α-cristobalite SiO<sub>2</sub>(101) surface with a single-silanol density of 4.9 nm⁻², reaction O-VOCl2* + H2O → O-VCl2(OH)2* (addition across a double bond; following O-H* + VOCl3 → O-VOCl2* + HCl; the grafted V is bonded to one O of the surface), 1.63 nm² surface cell by r2SCAN+rVV10 → length of the new V-O bond in the product 1.89 Å, length of the new H-O bond in the product (shorter of two) 0.99 Å, length of the new H-O bond in the product (longer of two) 1.02 Å